{"formula": "H2O* → OH* + H* on Rh(211) precovered with 1.7 hfac nm⁻²", "case": "1.78 nm² cell, hfac: hexafluoroacetylacetonate", "xc": "harmonic transition-state theory on RPBE//rev-vdW-DF2", "remark": "the layer rearranges into a lower form than its reference; the layer has a lower arrangement that the search missed; counts from the reactant's rearranged layer; the search may have missed a lower arrangement of the layer", "log10(k_f/s⁻¹) at 200 °C": 3.2, "log10(k_f/s⁻¹) at 300 °C": 5.0, "log10(k_f/s⁻¹) at 400 °C": 6.2}
{"formula": "elementary step CHCNH* + * → CCNH* + H* on Pt(111)", "xc": "harmonic transition-state theory on r2SCAN+rVV10//rev-vdW-DF2", "remark": "the same calculation in rev-vdW-DF2 missed its lab check on barriers", "log10(k_f/s⁻¹) at 200 °C": 6.6, "log10(k_f/s⁻¹) at 300 °C": 7.8, "log10(k_f/s⁻¹) at 400 °C": 8.7, "log10 of the reverse reaction rate per site in s⁻¹ at unit coverages and 300 °C": 6.0}
{"formula": "the reaction CH3CCHC* → CH2CCHC* + H* on Si-terminated HfSi(210) (axes b < c < a)", "xc": "harmonic transition-state theory on rev-vdW-DF2", "remark": "this method missed its lab check on barriers", "log10(k_f/s⁻¹) at 200 °C": 4.9, "log10(k_f/s⁻¹) at 300 °C": 6.3, "log10(k_f/s⁻¹) at 400 °C": 7.3, "log10 of the reverse reaction rate per site in s⁻¹ at unit coverages and 300 °C": 8.4}
{"formula": "the reaction SiH2I2* → SiH2I* + I* on Ni/Si-terminated NiSi(111) precovered with 8.6 CO per nm²", "case": "1.16 nm² cell", "xc": "harmonic transition-state theory on rev-vdW-DF2", "remark": "this method missed its lab check on clean surfaces' barriers; the surface itself rearranges; it may split as it lands; the layer rearranges into a higher form than its reference, and a lower one may exist", "log10(k_f/s⁻¹) at 200 °C": -8.7, "log10(k_f/s⁻¹) at 300 °C": -5.0, "log10(k_f/s⁻¹) at 400 °C": -2.4}
{"formula": "reaction Sc(acac)3* + H* → Sc(acac)2* + Hacac* on Al/Sc-terminated Al3Sc(111) precovered with 6.9 H per nm²", "case": "2.03 nm² cell, Hacac: acetylacetone (enol), acac: acetylacetonate", "xc": "harmonic transition-state theory on RPBE//rev-vdW-DF2", "remark": "the saddle has no imaginary mode on a rigid slab; the layer rearranges into a higher form than its reference, and a lower one may exist; the search may have missed a lower arrangement of the layer; the barrier may be too low, as DFT didn't follow the whole path; DFT didn't follow the whole path; may be too fast, as any rise to the separated fragments isn't counted", "log10 of the forward reaction rate per site in s⁻¹ at unit coverages and 200 °C": -13.5, "log10 of the forward reaction rate per site in s⁻¹ at unit coverages and 300 °C": -8.9, "log10 of the forward reaction rate per site in s⁻¹ at unit coverages and 400 °C": -5.7}
{"formula": "Zr(CH3CH(CH2)CH3)F3* -> ZrF3* + CH3CH(CH2)CH3* on D023-ZrAl3(110), Al terminated", "xc": "harmonic transition-state theory on RPBE//rev-vdW-DF2", "log10(k_f/s⁻¹) at 200 °C": 2.2, "log10(k_f/s⁻¹) at 300 °C": 4.1, "log10(k_f/s⁻¹) at 400 °C": 5.5, "log10 of the reverse reaction rate per site in s⁻¹ at unit coverages and 300 °C": 4.3}
{"formula": "dissociation of adsorbed SiBr3 into adsorbed SiBr2 and Br on Mo/Si-terminated tetragonal MoSi2(110)", "xc": "harmonic transition-state theory on RPBE//rev-vdW-DF2", "log10(k_f/s⁻¹) at 200 °C": 11.2, "log10(k_f/s⁻¹) at 300 °C": 11.4, "log10(k_f/s⁻¹) at 400 °C": 11.6, "log10 of the reverse reaction rate per site in s⁻¹ at unit coverages and 300 °C": 8.6}
{"formula": "reaction Ru(C6H6)(tmm)* → Ru(C6H6)* + tmm* on Ru(0001) precovered with 7.5 CO per nm²", "case": "1.59 nm² cell, tmm: trimethylenemethane", "xc": "harmonic transition-state theory on r2SCAN+rVV10//rev-vdW-DF2", "remark": "the same calculation in rev-vdW-DF2 missed its lab check on clean surfaces' barriers; the path may rise further; only an estimate, as no saddle converged; may be too fast, as any rise to the separated fragments isn't counted", "log10(k_f/s⁻¹) at 200 °C": -31.2, "log10(k_f/s⁻¹) at 300 °C": -23.7, "log10(k_f/s⁻¹) at 400 °C": -18.4, "log10 of the reactive sticking coefficient at 300 °C, neglecting site blocking by the layer": -22.5}
{"formula": "the reaction MoCp(CO)2(NO)* → Mo(cyclo[CCHCHCHCH])(CO)2(NO)* + H* on Mo(321) precovered with 1.8 (Cp) per nm²", "case": "1.67 nm² cell", "xc": "harmonic transition-state theory on rev-vdW-DF2", "remark": "this method missed its lab check on clean surfaces' barriers; an adsorbed state may be short-lived; may be too fast, as any rise to the separated fragments isn't counted", "log10(k_f/s⁻¹) at 200 °C": 5.1, "log10(k_f/s⁻¹) at 300 °C": 6.4, "log10(k_f/s⁻¹) at 400 °C": 7.4}
{"formula": "the reaction Ti(CH3)Cl3* → Ti(CH2)Cl3* + H* on Al-terminated γ-TiAl(110) precovered with 3.7 CH3CH(CH2)CH3 per nm²", "case": "1.37 nm² cell", "xc": "harmonic transition-state theory on RPBE//rev-vdW-DF2", "remark": "the layer rearranges into a higher form than its reference, and a lower one may exist; the barrier may be too high, as the path starts above the reactants' lowest state; the surface itself rearranges; may include a further rebuilding of the surface; may be too fast, as any rise to the separated fragments isn't counted; the reactant is unbound in this method, so this means little", "log10(k_f/s⁻¹) at 200 °C": 9.7, "log10(k_f/s⁻¹) at 300 °C": 10.3, "log10(k_f/s⁻¹) at 400 °C": 10.8}
{"formula": "loss of one H atom from adsorbed CH3C(O)CHCCH2 to the Al/Ru-terminated RuAl(110) surface, leaving CH2CCHC(CH2)O* and H*", "xc": "harmonic transition-state theory on RPBE//rev-vdW-DF2", "log10(k_f/s⁻¹) at 200 °C": 5.4, "log10(k_f/s⁻¹) at 300 °C": 6.7, "log10(k_f/s⁻¹) at 400 °C": 7.5, "log10 of the reverse reaction rate per site in s⁻¹ at unit coverages and 300 °C": 8.0, "log10 of the reactive sticking probability at 300 °C": 0.0}
{"formula": "the reaction SiH(CH3)3* → Si(CH3)3* + H* on Ir(111) precovered with 1.9 hfac per nm²", "case": "1.61 nm² cell, hfac: hexafluoroacetylacetonate", "xc": "harmonic transition-state theory on RPBE//rev-vdW-DF2", "remark": "may be too fast, as any rise to the separated fragments isn't counted; the reactant is unbound in this method, so this means little", "log10(k_f/s⁻¹) at 200 °C": 10.9, "log10(k_f/s⁻¹) at 300 °C": 11.1, "log10(k_f/s⁻¹) at 400 °C": 11.3}
{"formula": "reaction Zr(CH3O)(MeCp)2(CH2)* → Zr(CH3O)(MeCp)2* + CH2* on Si-terminated ZrSi2(021) (axes c < a < b)", "xc": "harmonic transition-state theory on r2SCAN+rVV10//rev-vdW-DF2", "remark": "the same calculation in rev-vdW-DF2 missed its lab check on barriers", "log10(k_f/s⁻¹) at 200 °C": 5.0, "log10(k_f/s⁻¹) at 300 °C": 6.3, "log10(k_f/s⁻¹) at 400 °C": 7.2, "log10 of the reverse reaction rate per site in s⁻¹ at unit coverages and 300 °C": 6.9}
{"formula": "reaction Cu(dmap)2* → Cu(dmap)* + dmap* on Al-terminated θ-CuAl2(001) precovered with 2.7 C2H5 per nm²", "case": "1.83 nm² cell, dmap: 1-dimethylamino-2-propoxide", "xc": "harmonic transition-state theory on r2SCAN+rVV10//rev-vdW-DF2", "remark": "the same calculation in rev-vdW-DF2 missed its lab check on clean surfaces' barriers; the surface itself rearranges; an adsorbed state may be short-lived; the saddle has no imaginary mode on a rigid slab; may be too fast, as any rise to the separated fragments isn't counted", "log10(k_f/s⁻¹) at 200 °C": 11.9, "log10(k_f/s⁻¹) at 300 °C": 12.0, "log10(k_f/s⁻¹) at 400 °C": 12.1}
{"formula": "ring-opening step cyclo[CCCCCHCH]* → CCCHCHCC* on Si/Ti-terminated Ti5Si3(0001)", "xc": "harmonic transition-state theory on optB88-vdW//rev-vdW-DF2", "remark": "the same calculation in rev-vdW-DF2 missed its lab check on barriers; the program warned about an electronic state", "log10(k_f/s⁻¹) at 200 °C": 3.7, "log10(k_f/s⁻¹) at 300 °C": 5.5, "log10(k_f/s⁻¹) at 400 °C": 6.8, "lg(k_rev/s⁻¹) at 300 °C": 0.2}
{"formula": "elementary step SiCl4* → SiCl3* + Cl* on CoSi2(111) (Si termination) with N,N'-diisopropylacetamidinate pre-adsorbed at 1.3 per nm²", "case": "1.49 nm² cell, iPr-amd: N,N'-diisopropylacetamidinate", "xc": "harmonic transition-state theory on optB88-vdW//rev-vdW-DF2", "remark": "the same calculation in rev-vdW-DF2 missed its lab check on clean surfaces' barriers; the saddle is mainly another motion than the bond's breaking; may be too fast, as any rise to the separated fragments isn't counted", "log10(k_f/s⁻¹) at 200 °C": 1.8, "log10(k_f/s⁻¹) at 300 °C": 3.7, "log10(k_f/s⁻¹) at 400 °C": 4.9, "log10 of the reactive sticking coefficient at 300 °C, neglecting site blocking by the layer": -6.9}
{"formula": "Ta(CH3O)2(NH2)* dissociation to Ta(CH3O)2(NH)* + H* over ε-TaN(10-11) with N termination", "xc": "harmonic transition-state theory on rev-vdW-DF2", "remark": "this method missed its lab check on barriers; the barrier may be too low, as DFT didn't follow the whole path", "log10(k_f/s⁻¹) at 200 °C": 9.3, "log10(k_f/s⁻¹) at 300 °C": 10.1, "log10(k_f/s⁻¹) at 400 °C": 10.7, "log10 of the reverse reaction rate per site in s⁻¹ at unit coverages and 300 °C": -4.3}
{"formula": "F transfer to the surface (WOF4* → WOF3* + F*) on the Si-terminated (112) slab of tetragonal WSi2 with a preadsorbed I layer of 5.6 atoms nm⁻²", "case": "1.24 nm² cell", "xc": "harmonic transition-state theory on optB88-vdW//rev-vdW-DF2", "remark": "the same calculation in rev-vdW-DF2 missed its lab check on clean surfaces' barriers; the surface itself rearranges; the layer has a lower arrangement that the search missed; the layer rearranges into a higher form than its reference, and a lower one may exist; may include a further rebuilding of the surface; may be too fast, as any rise to the separated fragments isn't counted", "log10(k_f/s⁻¹) at 200 °C": 1.1, "log10(k_f/s⁻¹) at 300 °C": 3.0, "log10(k_f/s⁻¹) at 400 °C": 4.4}
{"formula": "AlHCl(a) → AlCl(a) + H(a) on the Al-terminated (100) face of NiAl", "xc": "harmonic transition-state theory on rev-vdW-DF2", "remark": "this method missed its lab check on barriers", "log10(k_f/s⁻¹) at 200 °C": 9.6, "log10(k_f/s⁻¹) at 300 °C": 10.3, "log10(k_f/s⁻¹) at 400 °C": 10.7, "log10 of the reverse reaction rate per site in s⁻¹ at unit coverages and 300 °C": 7.5}
{"formula": "splitting of SiH3N(CH3)2* into N(CH3)2* and SiH3* on the silicon-terminated (111) face of NiSi2 already carrying 15.6 adsorbed nickel atoms per square nanometer", "case": "1.15 nm² cell", "xc": "harmonic transition-state theory on optB88-vdW//rev-vdW-DF2", "remark": "the same calculation in rev-vdW-DF2 missed its lab check on clean surfaces' barriers; may be too fast, as any rise to the separated fragments isn't counted", "log10(k_f/s⁻¹) at 200 °C": 0.7, "log10(k_f/s⁻¹) at 300 °C": 2.9, "log10(k_f/s⁻¹) at 400 °C": 4.4, "log10 of the reactive sticking probability at 300 °C": 0.0}
{"formula": "elementary step CH3CH(CH3)OH* + * → CH3CH(CH3)O* + H* on Co(0001)", "xc": "harmonic transition-state theory on RPBE//rev-vdW-DF2", "log10(k_f/s⁻¹) at 200 °C": 4.5, "log10(k_f/s⁻¹) at 300 °C": 6.0, "log10(k_f/s⁻¹) at 400 °C": 7.0, "log10 of the reverse reaction rate per site in s⁻¹ at unit coverages and 300 °C": 1.3, "log10 of the reactive sticking probability at 300 °C": -11.6}